Sc4S2TeSeH4 in C2/m
functional: r2SCAN meta-GGA
average electron effective mass: 0.33 m_e

monoclinic Lu₄Te₃SeS₃ in C2, No. 5
functional: AK13
remark: doubtful
average electron effective mass: 0.54 m_e

rhombohedral PbSnAlLiO₆ in R3, No. 146
functional: AM05
average electron effective mass: 0.30 m_e

orthorhombic Au₂Cs₂Se₃S in Amm2, No. 38
functional: HSE06 hybrid DFT
average electron effective mass: 0.54 m_e

trigonal Hf₂TiO₆ in P3̄1m, No. 162
functional: r2SCAN meta-GGA
average electron effective mass: 1.57 m_e

monoclinic Sn₅GeS₂Se₂Te₂ in Cm, No. 8
functional: r2SCAN meta-GGA
average electron effective mass: 0.14 m_e

tetragonal ZnCs₂Cl₂Br₂ in I4/mmm, No. 139
functional: HSE06 hybrid DFT
average electron effective mass: 0.47 m_e

rhombohedral SnBaNa₂Br₆ in R3, No. 146
functional: GGA-PBEsol
remark: doubtful: two programs disagree under PBEsol
average electron effective mass: 1.40 m_e

tetragonal SnPt₂Ti₂Si in P4̄m2, No. 115
functional: GGA-PBEsol
remark: doubtful
average electron effective mass: 0.58 m_e

KLi2Ag2NBr2 in R-3m
functional: M06-SX
average electron effective mass: 0.29 m_e

Cs4Na2Li2TeSe3 in Fmm2
functional: r2SCAN+D3(BJ)
average electron effective mass: 0.28 m_e

rhombohedral ZnMgSe₂ in R3̄m, No. 166
functional: DFT-LDA
remark: doubtful: the gap is so narrow that the bands may be inverted
average electron effective mass: 0.21 m_e

Bi3SbSe2Te4 in Pm
functional: r2SCAN+rVV10
average electron effective mass: 0.10 m_e

Hf2Zr2S3Se5 in P3m1
functional: HSE06+D3(BJ)
average electron effective mass: 0.47 m_e

orthorhombic AlIn₂As₂Sb in Imm2, No. 44
functional: r2SCAN meta-GGA
average electron effective mass: 0.04 m_e

InGa4AlP6 in P3m1
functional: HSE06 hybrid DFT
average electron effective mass: 0.38 m_e

Pb2AlTaO6 in P4/mmm
functional: GGA-PBEsol
remark: doubtful
average electron effective mass: 0.41 m_e

rhombohedral Al₄PBiSb₂ in R3m, No. 160
functional: r2SCAN meta-GGA
remark: doubtful: the gap is so narrow that the bands may be inverted
average electron effective mass: 0.11 m_e

trigonal ZnHgS₂ in P3m1, No. 156
functional: GGA-PBEsol
remark: doubtful: the gap is so narrow that the bands may be inverted
average electron effective mass: 0.05 m_e

rhombohedral HgBa₂O₃ in R3̄m, No. 166
functional: GGA-PBEsol
remark: doubtful: two programs disagree under PBEsol
average electron effective mass: 0.73 m_e

monoclinic SnBa₂S₃ in C2/c, No. 15
functional: rev-vdW-DF2
average electron effective mass: 0.66 m_e

orthorhombic AgLi₅H₄At₂ in C222, No. 21
functional: HSE06 hybrid DFT
average electron effective mass: 0.64 m_e

tetragonal GaHgZnKSe₄ in I4̄, No. 82
functional: r2SCAN meta-GGA
average electron effective mass: 0.14 m_e

Ag2ZnO2 in Ibam
functional: GGA-PBEsol
average electron effective mass: 0.41 m_e

cubic BeLi₂Si in F4̄3m, No. 216
functional: GGA-PBEsol
average electron effective mass: 0.43 m_e

monoclinic MgSbSe₂I in C2/m, No. 12
functional: r2SCAN meta-GGA
average electron effective mass: 0.34 m_e

Mg3Zn3S2Te4 in Cm
functional: r2SCAN meta-GGA
average electron effective mass: 0.20 m_e

orthorhombic BeSiAs₂ in Pna2₁, No. 33
functional: TASK
average electron effective mass: 0.34 m_e

monoclinic Zn₂Pb₃S₅ in C2/m, No. 12
functional: r2SCAN meta-GGA
average electron effective mass: 0.23 m_e

tetragonal AlNaTe₂ in P4̄m2, No. 115
functional: PBEsol+D3(BJ)
average electron effective mass: 0.18 m_e

rhombohedral BiCa₂I in R3̄m, No. 166
functional: r2SCAN meta-GGA
average electron effective mass: 0.41 m_e

trigonal Al₂CaC₂ in P3̄m1, No. 164
functional: LAK
average electron effective mass: 0.41 m_e